Simulation summary

Calculations on SmOF (R-3m) with r²SCAN shifted to the HSE06 gap (remark: 4f levels left out) yield a photon energy at which the direct absorption coefficient reaches 1 μm⁻¹ of 6.26 eV, a calculated onset–gap separation (E_onset − E_gap) of 0.02 eV, a photon energy at which the direct absorption coefficient reaches 10 μm⁻¹ of 7.27 eV, a direct absorption coefficient at 589 nm of 0.00 per μm and a photovoltaic efficiency limit of a 0.5 μm film from direct optical transitions of 0.0 %. With r²SCAN shifted to the HSE06 gap, we obtain for FrNO2 (P3121) a photon energy at which the direct absorption coefficient reaches 1 μm⁻¹ of 4.44 eV, a calculated onset–gap separation (E_onset − E_gap) of 0.19 eV, a photon energy at which the direct absorption coefficient reaches 10 μm⁻¹ of 6.43 eV, a direct absorption coefficient at 589 nm of 0.00 per μm and a photovoltaic efficiency limit of a 0.5 μm film from direct optical transitions of 0.0 %. With r²SCAN shifted to the HSE06 gap, we obtain for Rb2Sr2WO6 (C2/m) a photon energy at which the direct absorption coefficient reaches 1 μm⁻¹ of 5.14 eV, a calculated onset–gap separation (E_onset − E_gap) of 0.46 eV, a photon energy at which the direct absorption coefficient reaches 10 μm⁻¹ of 5.29 eV, a direct absorption coefficient at 589 nm of 0.00 per μm and a photovoltaic efficiency limit of a 0.5 μm film from direct optical transitions of 0.0 %. Calculations on monoclinic europium aluminum borate (No. 5) with r²SCAN shifted to the HSE06 gap yield a photon energy at which the direct absorption coefficient reaches 1 μm⁻¹ of 2.98 eV, a calculated onset–gap separation (E_onset − E_gap) of 0.05 eV, a photon energy at which the direct absorption coefficient reaches 10 μm⁻¹ of 3.00 eV, a direct absorption coefficient at 589 nm of 0.00 per μm and a photovoltaic efficiency limit of a 0.5 μm film from direct optical transitions of 4.8 %. With r²SCAN+U+rVV10 shifted to the HSE06 gap, we obtain for Fe2Cl3F (C2/m) a photon energy at which the direct absorption coefficient reaches 1 μm⁻¹ of 3.71 eV, a calculated onset–gap separation (E_onset − E_gap) of 0.05 eV, a photon energy at which the direct absorption coefficient reaches 10 μm⁻¹ of 5.93 eV, a direct absorption coefficient at 589 nm of 0.00 per μm and a photovoltaic efficiency limit of a 0.5 μm film from direct optical transitions of 0.3 %. Calculations on body-centered tetragonal lithium boron nitride with r²SCAN shifted to the HSE06 gap yield a photon energy at which the direct absorption coefficient reaches 1 μm⁻¹ of 5.06 eV, a calculated onset–gap separation (E_onset − E_gap) of 0.55 eV, a photon energy at which the direct absorption coefficient reaches 10 μm⁻¹ of 5.45 eV, a direct absorption coefficient at 589 nm of 0.00 per μm and a photovoltaic efficiency limit of a 0.5 μm film from direct optical transitions of 0.0 %. Calculations on tetragonal Na2BaPa2O7 (No. 139) with r²SCAN shifted to the HSE06 gap yield a photon energy at which the direct absorption coefficient reaches 1 μm⁻¹ of 5.48 eV, a calculated onset–gap separation (E_onset − E_gap) of 0.36 eV, a photon energy at which the direct absorption coefficient reaches 10 μm⁻¹ of 5.91 eV, a direct absorption coefficient at 589 nm of 0.00 per μm and a photovoltaic efficiency limit of a 0.5 μm film from direct optical transitions of 0.0 %. With r²SCAN+U shifted to the HSE06 gap, we obtain for monoclinic Li3CeBr6 (No. 5) a photon energy at which the direct absorption coefficient reaches 1 μm⁻¹ of 6.11 eV, a calculated onset–gap separation (E_onset − E_gap) of 1.31 eV, a photon energy at which the direct absorption coefficient reaches 10 μm⁻¹ of 7.14 eV, a direct absorption coefficient at 589 nm of 0.00 per μm and a photovoltaic efficiency limit of a 0.5 μm film from direct optical transitions of 0.0 %. With r²SCAN shifted to the HSE06 gap, we obtain for monoclinic SrPt(PO4)2 (No. 15) a photon energy at which the direct absorption coefficient reaches 1 μm⁻¹ of 3.92 eV, a calculated onset–gap separation (E_onset − E_gap) of 0.47 eV, a photon energy at which the direct absorption coefficient reaches 10 μm⁻¹ of 4.89 eV, a direct absorption coefficient at 589 nm of 0.00 per μm and a photovoltaic efficiency limit of a 0.5 μm film from direct optical transitions of 0.1 %. With r²SCAN+rVV10 shifted to the HSE06 gap, we obtain for K3Er3NpS8 (R-3m) (remark: 4f levels left out) a photon energy at which the direct absorption coefficient reaches 1 μm⁻¹ of 3.19 eV, a calculated onset–gap separation (E_onset − E_gap) of 0.21 eV, a photon energy at which the direct absorption coefficient reaches 10 μm⁻¹ of 4.06 eV, a direct absorption coefficient at 589 nm of 0.00 per μm and a photovoltaic efficiency limit of a 0.5 μm film from direct optical transitions of 1.3 %. Calculations on orthorhombic BNH2Br2 (No. 36) with r²SCAN+rVV10 shifted to the HSE06 gap yield a photon energy at which the direct absorption coefficient reaches 1 μm⁻¹ of 6.71 eV, a calculated onset–gap separation (E_onset − E_gap) of 0.63 eV, a photon energy at which the direct absorption coefficient reaches 10 μm⁻¹ of 6.92 eV, a direct absorption coefficient at 589 nm of 0.00 per μm and a photovoltaic efficiency limit of a 0.5 μm film from direct optical transitions of 0.0 %. Calculations on tetragonal BaNd2Sc2O7 (No. 136) with r²SCAN shifted to the HSE06 gap (remark: 4f levels left out) yield a photon energy at which the direct absorption coefficient reaches 1 μm⁻¹ of 5.83 eV, a calculated onset–gap separation (E_onset − E_gap) of 0.67 eV, a photon energy at which the direct absorption coefficient reaches 10 μm⁻¹ of 6.18 eV, a direct absorption coefficient at 589 nm of 0.00 per μm and a photovoltaic efficiency limit of a 0.5 μm film from direct optical transitions of 0.0 %.